Computed values

rev-vdW-DF2 run on reaction CH3* → CH2* + H* on Al-terminated RuAl(100) precovered with 7.4 CH3 per nm², 1.07 nm² cell (remark: this method missed its lab check on clean surfaces' barriers; the layer rearranges into a higher form than its reference, and a lower one may exist) finished: activation energy from the adsorbed reactant = 1.51 eV
PBE0-D3(BJ)//ωB97X-D3(BJ) run on gas-phase ion-pair dissociation e⁻ + SnCl3(NSi2H6) → SnCl2(NSi2H6)⁺ + Cl⁻ + e⁻ (remark: not checked against measurements) finished: Eth (thermochemical, 0 K) = 7.96 eV
RPBE//rev-vdW-DF2 run on CCHCHCC* → CHCHC* + C2* on Al/Sc-terminated Al3Sc(111) (remark: not checked against measurements; the surface itself rearranges) finished: reaction energy for separately adsorbed reactants and products = 0.28 eV
detailed balance with unit sticking on optB88-vdW//rev-vdW-DF2 run on SiH3I* on Si-terminated C54-TiSi2(111) (remark: the same calculation in rev-vdW-DF2 missed its lab check on binding energies; a pose with a barely broken bond is lower; some starts fell apart, so it may be short-lived) finished: log10 k_des (s⁻¹) at 200 °C = 11.2, log10 k_des (s⁻¹) at 300 °C = 11.8, log10 k_des (s⁻¹) at 400 °C = 12.2